Computed values

Crystal  Symmetry  System  Functional  Remark  Volume [Å³ per atom]
Ag$_2$YSi$_2$  Fmmm  -  MACE-MPA-0 (machine-learned potential)  -  18.7
W$_2$Se$_5$O  I4/mmm  -  DFT-PBEsol  -  25.9
Cd4Zn2Se5Te  P3m1  -  N12  -  27.4
Al$_4$ScY  F-43m  -  DFT-PBEsol  -  18.8
Cu$_4$Lu$_4$O$_4$SSe$_3$  P4mm  -  PET-OMAD-S (machine-learned potential)  doubtful: it relaxed to a cell whose proportions differ from the given one's by over 8%  15.1
SrPtCuZn  R3m  -  DFT-PBEsol  -  20.9
InK$_4$I$_3$Br$_2$  C2/m  +2% strain applied along the [010] axis  DFT-r2SCAN  -  41.7
Cs2AgTaSe4  Fddd  -  DFT-r2SCAN  -  36.3
AlScN$_2$  P3m1  biaxial ε$_∥$ = -0.8%, (0001) plane  DFT-r2SCAN  -  12.3
Sn$_2$BaGe$_2$  I4/mmm  -  DFT-HSE06  -  28.6
ZnRh$_2$Hf  Fm-3m  -  SCAN  -  15.0
Al$_3$NiRh$_2$Ti$_2$Hf  Amm2  -  DFT-HSE06  -  15.1
Na$_2$KRbSe$_2$  P4mm  -  SevenNet-0 (machine-learned potential)  -  31.2
ErTlSe2  R-3m  -  DFT-PBEsol  -  27.3
MoAl  Pmma  -  DFT-PBEsol  -  15.0
RbSe3Br  R3m  -  DFT-PBEsol  -  34.2